intermetallic FeAl₅ (Pmma, #51) by MACE-MPA-0 (machine-learned potential) -> modulus of rigidity (Hill average) 41.87 GPa, modulus of elasticity (Hill average) 108.2 GPa, Poisson's ratio νH in the Hill approximation 0.293, speed of sound (longitudinal, polycrystalline) 6.385 km/s, polycrystalline shear wave velocity 3.457 km/s, θD from elastic constants 465.0 K